First-principles data

r²SCAN run on Cu3AsTe4 [Pmn21], -1.5% biaxial strain in the (001) plane finished: theoretical band gap = 0.00 eV
SCAN run on Cs2KRbSe6 [Cm, monoclinic], in the Cs2KRbTe6 lattice finished: theoretical band gap = 1.17 eV
PBEsol run on FeSeO [P21/c], +1.2% biaxial strain in the (100) plane finished: theoretical band gap = 0.29 eV
HSE12 run on indium bismuthide [P4/nmm, tetragonal] finished: theoretical band gap = 0.00 eV
r²SCAN0 run on zinc sulphide [P3m1, trigonal] finished: theoretical band gap = 4.29 eV [experimental value: ZnS (sphalerite, F-43m): band gap 3.6 eV]
rVV10 run on C34H30N4S2 [P-1], at 4 GPa (remark: doubtful: the cell isn't fully relaxed) finished: theoretical band gap = 0.00 eV
HISS+SOC run on Zr4HfC4 [I4/m] finished: theoretical band gap = 0.00 eV
HSE06 run on TaV2Ni6Hg3 [Cmmm, orthorhombic] finished: theoretical band gap = 0.00 eV
RS-DDH run on lithium hexafluorostannate [P321, trigonal], (10-10) plane strained biaxially by +2% finished: theoretical band gap = 11.08 eV
TASK run on SrMgS2O8 [R-3] finished: theoretical band gap = 9.04 eV
r²SCAN run on BaAg2As2 [I4/mmm, tetragonal] finished: theoretical band gap = 0.00 eV
GLLB-SC run on Y2H2BrI3 [P3m1], P3m1 order with 20% unlike pairs finished: theoretical band gap = 4.98 eV
B3LYP run on AgCuAl2Se4 [Amm2, orthorhombic] finished: theoretical band gap = 2.16 eV
GW (G0W0@r²SCAN) run on Sc4Ag4Te7Se [R3m] finished: theoretical band gap = 1.33 eV
PBEsol0 run on SnSiO4 [P312, trigonal], biaxially strained by +3% in the (0001) plane, cell otherwise fixed finished: theoretical band gap = 4.46 eV
r²SCAN run on AgZn5 [P4/mmm, tetragonal] finished: theoretical band gap = 0.00 eV
revM11 run on BTe [P-3m1, trigonal], in the BSe lattice (remark: doubtful: the step to a band edge, which was taken from another method's bands, may not hold here) finished: theoretical band gap = 4.55 eV
PBEsol+DMFT run on Mg6MnAs2 [P-62m, hexagonal], +1.5% axial strain along [0001] at fixed cross-section finished: theoretical band gap = 0.00 eV
MN15 run on Cd5ZnS2Te4 [Cm, monoclinic], (001) plane strained biaxially by +1.5% finished: theoretical band gap = 2.19 eV
HSE06 run on Rb2UBr6 [Fm-3m, cubic], biaxially strained by +4.5% in the (001) plane, cell otherwise fixed (remark: doubtful) finished: theoretical band gap = 0.00 eV
HISS run on PtZn [Pmmn, orthorhombic] finished: theoretical band gap = 0.00 eV
r²SCAN run on 2H-BaNiO3 [P63/mmc], +2% biaxial strain in the (0001) plane, other dimensions held finished: theoretical band gap = 1.65 eV
PBEsol run on LiNbO3-type TiMnO3 finished: theoretical band gap = 0.79 eV
SCAN run on Cd3Hg4SSe6 [Cm, monoclinic] finished: theoretical band gap = 0.00 eV